Computed values

An O atom (bonded to 1 In and 2 Ga; 1.75 Å from the defect) at an O vacancy holding one H (charge +1; as H on metal; the missing O was bonded to 1 In and 2 Ga; nearest metals In at 1.6 Å, Ga at 1.9 Å, Ga at 3.2 Å, In at 3.2 Å and Ga at 3.3 Å) in amorphous In-Ga mixed oxide with a molar In-to-Ga ratio of 2:1 was studied in HSE06 on r2SCAN geometries (remark: such values missed their lab check; a learned potential made the glass; includes a lasting rearrangement of the glass), where its electric quadrupole coupling constant C_Q of the O-17 nucleus equals 5.90 MHz.

Lomer edge dislocation with an Be interstitial in Si (No. 227) (Burgers vector 1/2⟨110⟩, line along ⟨110⟩, glide plane (001), core structure: 5/7 ring, one defect per 15.4 Å of line) was studied in HSE06 on r2SCAN geometries (remark: not checked against measurements; the crystal between the cell's cores is strongly sheared), where its lowest-formation-energy charge state in the dislocation core, EF at midgap equals 0.00 e, its stable q (bulk site, EF − EV = Eg/2) equals 1 e, its ε(+2/0) − E_VBM,bulk at the core equals 0.34 eV, its +2/+1 charge-state transition energy in the bulk crystal, away from the dislocation, referenced to the bulk valence band edge equals 0.42 eV and its +1/0 charge-state transition energy in the bulk crystal, away from the dislocation, referenced to the bulk valence band edge equals 0.89 eV.